Computed values

At the PBEsol level, Nb2CoIr3 [R-3m] shows a magnetic moment per atom of 0.09 μB/atom.

According to PBEsol, WTa₂B₄ [No. 71] (remark: without LO-TO splitting) has an ω_max(Γ) of 812 1/cm.

According to HSE06, AgYOSe [No. 166] has a calculated lowest direct bandgap of 1.655 eV.

According to RPA@r2SCAN, AlSi [P21/m] has a formation energy per atom of 0.23 eV/atom.